Simulation summary

## AlNiGd (space group #189)
SevenNet-0 (machine-learned potential) results
formation energy: -0.60 eV atom⁻¹

## Ge3Te4 (space group #12)
MS2 results
remark: doubtful: it includes the strain energy of another functional's geometry
formation energy: -0.03 eV atom⁻¹

## Ti2TaZn6 (space group P6/mmm)
r2SCAN results
formation energy: -0.16 eV atom⁻¹

## In5AgY (space group #123)
optPBE-vdW results
remark: doubtful: it includes the strain energy of another functional's geometry
formation energy: -0.19 eV atom⁻¹